two-Si-coordinated N dangling bond with extra F near the interface of Si<sub>3</sub>N<sub>4</sub> and the polar faces of Al<sub>0.25</sub>Ga<sub>0.75</sub>N, 3.3 Å inside a-Si<sub>3</sub>N<sub>4</sub>, from interface 1, the metal face (0001) of Al<sub>0.25</sub>Ga<sub>0.75</sub>N against Si<sub>3</sub>N<sub>4</sub> / HSE06 (remark: one site in one model; the defect moves or rebonds away from this site; the site was built around H, so may be tight; a lower structure may be missing; the passivant doesn't stay bonded at the defect; not checked against measurements) / binding energy of F relative to an interstitial F 4.7 Å into the amorphous Si<sub>3</sub>N<sub>4</sub>, E<sub>F</sub> at the Al<sub>0.25</sub>Ga<sub>0.75</sub>N midgap (positive = bound) -1.00 eV / binding energy of F referenced to interstitial F (4.7 Å into the amorphous Si<sub>3</sub>N<sub>4</sub>), Fermi energy at the CBM of Al<sub>0.25</sub>Ga<sub>0.75</sub>N, positive = bound -1.05 eV
Si dangling bond with N_3 back-bonding and an added F, near the Si<sub>3</sub>N<sub>4</sub>/GaN interface on the polar faces, 1.0 Å deep in a-Si<sub>3</sub>N<sub>4</sub> on N-face GaN (000-1), interface 2 / HSE06 (remark: one site in one model; the site was built around H, so may be tight; a lower structure may be missing; not checked against measurements) / E<sub>b</sub> (>0 bound) vs. interstitial F at 4.7 Å in a-Si<sub>3</sub>N<sub>4</sub>, E<sub>F</sub> = E<sub>VBM</sub>(GaN) 3.48 eV / binding energy of F relative to an interstitial F 4.7 Å into the amorphous Si<sub>3</sub>N<sub>4</sub>, E<sub>F</sub> at the GaN midgap (positive = bound) 2.55 eV / binding energy of F referenced to interstitial F (4.7 Å into the amorphous Si<sub>3</sub>N<sub>4</sub>), Fermi energy at the CBM of GaN, positive = bound 2.40 eV